Computed values

Within GGA-PBEsol, a 2-atom Ta cluster on monolayer WSe2 (lowest form found, unreacted with the surface) (remark: the same calculation in r2SCAN+rVV10 missed its lab check; rests on an intact structure that is metastable against reacting with the surface; the flat form isn't level) is found to have an E<sub>b</sub> = [n E<sub>adatom</sub>/slab − E<sub>cluster</sub>/slab − (n − 1) E<sub>slab</sub>]/n of 1.56 eV, an energy required to detach a single atom from the cluster onto the bare surface as an isolated adatom of 3.11 eV, a formation energy per atom relative to the bulk metal of 5.02 eV and an E<sub>b</sub> = (E<sub>slab</sub> + n E<sub>atom</sub> − E<sub>cluster</sub>/slab)/n of 3.91 eV.

Within r²SCAN+rVV10, Mo_5 cluster on the clean Ta-terminated θ-TaN(0001) surface (lowest-energy geometry found, no chemical reaction with the support) (remark: this method missed its lab check; the program warned about an electronic state; the slab's magnetism may be an artefact) is found to have an E<sub>b</sub> = [n E<sub>adatom</sub>/slab − E<sub>cluster</sub>/slab − (n − 1) E<sub>slab</sub>]/n of 0.38 eV, an energy required to detach a single atom from the cluster onto the bare surface as an isolated adatom of 0.19 eV, a formation energy per atom relative to the bulk metal of 0.63 eV, an E<sub>b</sub> = (E<sub>slab</sub> + n E<sub>atom</sub> − E<sub>cluster</sub>/slab)/n of 5.36 eV and a ΔE of fission into supported clusters of size 3 and 2 of 0.21 eV.

a 4-atom Cu cluster on bare monoclinic ZrO2(-111) (lowest form found, unreacted with the surface) was studied in GGA-PBEsol (remark: the same calculation in r2SCAN+rVV10 missed its lab check), where its E<sub>b</sub> = [n E<sub>adatom</sub>/slab − E<sub>cluster</sub>/slab − (n − 1) E<sub>slab</sub>]/n equals 1.24 eV, its energy required to detach a single atom from the cluster onto the bare surface as an isolated adatom equals 2.00 eV, its formation energy per atom relative to the bulk metal equals 1.39 eV, its E<sub>b</sub> = (E<sub>slab</sub> + n E<sub>atom</sub> − E<sub>cluster</sub>/slab)/n equals 2.68 eV and its ΔE of fission into supported clusters of size 2 and 2 equals 1.08 eV.

Within HSE06+D3(BJ)//r²SCAN+rVV10, a 2-atom Rh cluster on Si(100)-(2×1), with one F on each dimer atom (lowest form found, including any reaction with the surface) (remark: the same calculation in r2SCAN+rVV10 missed its lab check; an atom lies within the surface; it reacts with the surface, and a lower structure may well be missing) is found to have an E<sub>b</sub> = [n E<sub>adatom</sub>/slab − E<sub>cluster</sub>/slab − (n − 1) E<sub>slab</sub>]/n of 0.27 eV and an E<sub>b</sub> = (E<sub>slab</sub> + n E<sub>atom</sub> − E<sub>cluster</sub>/slab)/n of 4.73 eV.

Within r²SCAN+rVV10, a 5-atom Cu cluster on bare RuO2(110) (lowest form found, unreacted with the surface) (remark: this method missed its lab check; the slab's magnetism may be an artefact) is found to have an E<sub>b</sub> = [n E<sub>adatom</sub>/slab − E<sub>cluster</sub>/slab − (n − 1) E<sub>slab</sub>]/n of 1.02 eV, an energy required to detach a single atom from the cluster onto the bare surface as an isolated adatom of 1.27 eV, a formation energy per atom relative to the bulk metal of 0.66 eV, an E<sub>b</sub> = (E<sub>slab</sub> + n E<sub>atom</sub> − E<sub>cluster</sub>/slab)/n of 3.47 eV and a ΔE of fission into supported clusters of size 3 and 2 of 1.20 eV.

Within RPBE, a 6-atom Rh cluster on Ti(0001) (lowest form found, unreacted with the surface) (remark: the same calculation in r2SCAN+rVV10 missed its lab check; a larger cell may hold a lower, longer shape; the slab's magnetism may be an artefact) is found to have an E<sub>b</sub> = [n E<sub>adatom</sub>/slab − E<sub>cluster</sub>/slab − (n − 1) E<sub>slab</sub>]/n of -0.04 eV, an energy required to detach a single atom from the cluster onto the bare surface as an isolated adatom of 0.03 eV, a formation energy per atom relative to the bulk metal of -1.13 eV, an E<sub>b</sub> = (E<sub>slab</sub> + n E<sub>atom</sub> − E<sub>cluster</sub>/slab)/n of 6.12 eV, a ΔE of fission into supported clusters of size 4 and 2 of -0.06 eV and a ΔE of fission into supported clusters of size 3 and 3 of 0.02 eV.

Within RPBE, a 4-atom Fe cluster on bare TiN(111), ending in Ti (lowest form found, unreacted with the surface) (remark: the same calculation in r2SCAN+rVV10 missed its lab check; the slab's magnetism may be an artefact; its magnetic state differs between methods) is found to have an E<sub>b</sub> = [n E<sub>adatom</sub>/slab − E<sub>cluster</sub>/slab − (n − 1) E<sub>slab</sub>]/n of 0.27 eV, a formation energy per atom relative to the bulk metal of 0.37 eV, an E<sub>b</sub> = (E<sub>slab</sub> + n E<sub>atom</sub> − E<sub>cluster</sub>/slab)/n of 3.90 eV and a ΔE of fission into supported clusters of size 2 and 2 of 0.58 eV.

a 3-atom Rh cluster on W(110), with half a layer of O in threefold hollows (2×1) (lowest form found, including any reaction with the surface) was studied in GGA-PBEsol (remark: the same calculation in r2SCAN+rVV10 missed its lab check; it reacts with the surface, and a lower structure may well be missing), where its E<sub>b</sub> = [n E<sub>adatom</sub>/slab − E<sub>cluster</sub>/slab − (n − 1) E<sub>slab</sub>]/n equals 0.62 eV, its formation energy per atom relative to the bulk metal equals 0.14 eV and its E<sub>b</sub> = (E<sub>slab</sub> + n E<sub>atom</sub> − E<sub>cluster</sub>/slab)/n equals 6.54 eV.